Simulation summary

CNC(CH₃)NC* on Ru(101̄5)
functional: rev-vdW-DF2
q_Bader(ads): -1.34 e
work-function difference between the surface with and without the adsorbate, one adsorbate per 1.35 nm²: -0.23 eV
highest adsorbate normal-mode frequency (harmonic approximation): 3053 cm⁻¹

MoF adsorbed on Mo(110)
functional: rev-vdW-DF2
q_Bader(ads): -0.12 e
work-function difference between the surface with and without the adsorbate, one adsorbate per 1.12 nm²: 0.58 eV
highest adsorbate normal-mode frequency (harmonic approximation): 613 cm⁻¹